With optB88-vdW, we obtain for the (110) surface of AgCuIn₄ (Cmme) (7.0 Å film) (remark: doubtful) a density of states within about 0.2 eV of the Fermi level of 0.399 states/eV per atom.

Calculations on the (110) surface of CsCl-type iron monoaluminide (6.1 Å film) with optB86b-vdW yield a density of states within about 0.2 eV of the Fermi level of 1.309 states/eV per atom, a spin polarisation near the Fermi level of -69.82 % and a largest spin moment on one atom of 1.822 μB.

With GGA-PBE, we obtain for the (100) surface of Y2BiO2 (I4/mmm) (3.9 Å film) (remark: doubtful) a density of states within about 0.2 eV of the Fermi level of 0.410 states/eV per atom.

Calculations on the (010) surface of titanium monosilicide (Cmmm) (6.2 Å film) with LDA (VWN) yield a density of states within about 0.2 eV of the Fermi level of 0.748 states/eV per atom.

With r2SCAN meta-GGA, we obtain for a two-dimensional structure of TiCrS₄ (P2/m) (1 layer) a density of states within about 0.2 eV of the Fermi level of 0.290 states/eV per atom, a spin polarisation near the Fermi level of 68.19 % and a largest spin moment on one atom of 2.572 μB.

With DFT-LDA, we obtain for the (111) surface of fluorite-type CoSi2 (Fm-3m) (12.3 Å film) a density of states within about 0.2 eV of the Fermi level of 0.525 states/eV per atom.

With WC, we obtain for MnFe (P4/mmm) (remark: doubtful) a density of states within about 0.2 eV of the Fermi level of 1.483 states/eV per atom and a mean Fermi velocity of 3.224 10⁵ m/s.

Calculations on the (001) surface of CoCu₅ (P2/m) (6.2 Å film) with GGA-PBEsol yield a density of states within about 0.2 eV of the Fermi level of 0.830 states/eV per atom, a spin polarisation near the Fermi level of -54.15 % and a largest spin moment on one atom of 1.365 μB.

With GGA-PBE, we obtain for the (100) surface of nickel monoboride (Cmcm) (7.2 Å film) a density of states within about 0.2 eV of the Fermi level of 0.326 states/eV per atom.

With DFT-LDA, we obtain for a sheet of ZrSnSe4 (P2/m) (1 layer) a density of states within about 0.2 eV of the Fermi level of 0.220 states/eV per atom.

With DFT-LDA, we obtain for the (110) surface of HfPdAl (F4̄3m) (10.9 Å film) a density of states within about 0.2 eV of the Fermi level of 1.225 states/eV per atom.

Calculations on In₃NAs₂ (P3m1) with GGA-PBE yield a density of states within about 0.2 eV of the Fermi level of 0.130 states/eV per atom.

With GGA-PBE, we obtain for the (110) surface of molybdenum monocarbide (F4̄3m) (9.9 Å film) a density of states within about 0.2 eV of the Fermi level of 0.586 states/eV per atom.

With PBE+D3(BJ), we obtain for a two-dimensional structure of Hf₃SnSe₈ (P3̄m1) (2 layers) a density of states within about 0.2 eV of the Fermi level of 0.130 states/eV per atom.

With revPBE, we obtain for the (001) surface of B33 ZrNi (12.2 Å film) a density of states within about 0.2 eV of the Fermi level of 0.827 states/eV per atom.

Calculations on the (112̄0) surface of ZrTiN₂ (R3̄m) (7.8 Å film) with GGA-PBE yield a density of states within about 0.2 eV of the Fermi level of 0.533 states/eV per atom.